First-principles data

orthorhombic Al2CuF2O7Si2 in Pnma by r2SCAN shifted to the HSE06 gap → n_∞ 1.59, high-frequency dielectric constant 2.53, refractive index at 589 nm 1.60, long-wavelength birefringence 0.052, optical anisotropy Δn (589 nm) 0.056, ν_d 69
rhombohedral ordered Mg0.5Cd0.5Te in R3m by r2SCAN+rVV10 → valence-band hole effective mass within the ab plane 0.51 m_e, c-axis hole mass m_h,c 2.1 m_e
tetragonal AsTiY in I4/mmm by DFT (r2SCAN) → maximum local spin magnetic moment μ_spin within a sphere 1.00 μ_B
orthorhombic Mo3Nb4Ti in Pmmm by DFT (r2SCAN) → shear modulus 59.8 GPa, Young's modulus of elasticity 163 GPa, Poisson's coefficient ν 0.36, crystallographic density D_x 8.72 g/cm^3, bulk modulus B 200 GPa, elastic anisotropy (universal index) 0.71
tetragonal BrCl5K2Tc in I4mm by r2SCAN+rVV10 → volume 26.4 A^3/atom
tetragonal LaNaNb2O7 in I-4m2 by DFT (r2SCAN) → formation energy from the elements -3.06 eV atom⁻¹
tetragonal Ge2O8PaY in I-4m2 by hybrid DFT (HSE06) → computed min. direct gap 5.01 eV, computed band-gap energy (incl. SOC) 4.68 eV, computed E_g^dir (with SOC) 4.74 eV
Ni3Cr2O8 in C2221 by hybrid DFT (HSE06) → max. abs. magnetic moment per Ni atom (within atomic spheres) 1.69 μ_B, max. abs. magnetic moment per Cr atom (within atomic spheres) 0.79 μ_B
orthorhombic PRh5Ti2 in Pbam by DFT (r2SCAN) → formation energy from the elements -0.88 eV atom⁻¹
tetragonal InLa2Pt4Sb3 in P-4m2 by DFT (r2SCAN) → Sb 5p projected DOS at the Fermi level (states/eV per Sb atom) 0.26
orthorhombic BMgO4Y in Pnma by DFT (r2SCAN) → c-axis hole mass m_h,c 2.0 m_e, a-axis hole effective mass 2.2 m_e, effective mass of holes in the b direction 8.0 m_e
triclinic Cs2SeTe2Ti in P-1 by r2SCAN+rVV10 → energy separation between the two highest valence bands 0.05 eV
monoclinic C16H12N2O5Pb in C2/c by r2SCAN+rVV10 → m_h* (DOS) 4.6 m_e, effective DOS N_v (T = 300 K) 2.4e+20 cm⁻³, energy separation between the two highest valence bands 0.01 eV
monoclinic AlGa2Ti3 in C2/c by DFT (r2SCAN) → optical dielectric constant (real part, 633 nm) 3.5, dielectric loss factor ε″ at 633 nm wavelength 23
orthorhombic CuF8Li2Pb in Cmmm by r2SCAN+U → modulus of the Cu atomic spin moment with SO coupling 0.80 μ_B
monoclinic As2O12SZr2 in Cc by DFT (r2SCAN) → hole band mass in a direction inclined at 3° to [001] 3.3 m_e, effective mass of holes in the b direction 8.2 m_e, hole eff. mass (3° from bc-plane normal) 38 m_e
tetragonal MgMoPd6 in P4/mmm by DFT (r2SCAN) → ⟨q_Bader⟩(Mg) 1.60 e, ⟨q_Bader⟩(Mo) 1.08 e, ⟨q_Bader⟩(Pd) -0.45 e
tetragonal Cu2CmO4 in I41/a by DFT (r2SCAN) → m_e* 1.30 m_e
orthorhombic CaMg2N4Tc in Pmn21 by DFT (r2SCAN) → volume 13.9 A^3/atom
CsNbO(SO4)2 in Pnma by DFT (r2SCAN) → effective mass of electrons along the crystallographic b axis 0.60 m_e
rhombohedral Cd2NaO6Pu in R3 by DFT (r2SCAN) → modulus of the Pu atomic spin moment with SO coupling 1.10 μ_B, total spin magnetization with SOC 0.97 μB per formula unit
monoclinic BaO8PdS2 in C2/m by DFT (r2SCAN) → energy separation between the two highest valence bands 0.21 eV
rhombohedral HfNPZn in R-3m by DFT (r2SCAN) → computed E_g^dir (with SOC) 1.32 eV
Sc3Ni2Ge4 in C2/m by DFT (r2SCAN) → Sc 3d projected DOS at the Fermi level (states/eV per Sc atom) 0.50, Ni 3d projected DOS at the Fermi level (states/eV per Ni atom) 0.46, Ge 4s projected DOS at the Fermi level (states/eV per Ge atom) 0.015, Ge 4p projected DOS at the Fermi level (states/eV per Ge atom) 0.18